At the SevenNet-0 (machine-learned potential) level, ZrTa2C3 in Immm shows a volume per atom of 11.8 Å^3/atom. According to PET-MAD-S 1.6 (machine-learned potential), HgZnSe2 in Cm has a volume per atom of 26.0 Å^3/atom. At the DFT (r2SCAN) level, Rb4HCl3 in Cmmm (pressure: 4 GPa) shows a volume per atom of 28.9 Å^3/atom. At the rVV10 level, GeTeI in P-1 (remark: doubtful: it relaxed to a cell whose proportions differ from the given one's by over 8%) shows a volume per atom of 37.1 Å^3/atom.